compound; system; functional; remark; result
gas-phase dissociation Ge(NMe2)3⁻ → Ge(NMe2)2⁻ + NMe2; -; ωB97M-V//ωB97X-D3(BJ); not checked against measurements; dissociation energy at 0 K 2.84 eV
gaseous GeCl3(OCH2CF3)⁺; doublet, cation of: trichloro(2,2,2-trifluoroethoxy)germane; ωB97X-D3(BJ); -; "shortest Ge-Cl distance (center to ligand) 2.072 Å; longest Ge-Cl distance (center to ligand) 2.085 Å; Ge-O distance 1.904 Å; smallest Cl-Ge-Cl angle 115 degrees; largest Cl-Ge-Cl angle 116 degrees; smallest Cl-Ge-O angle 102 degrees"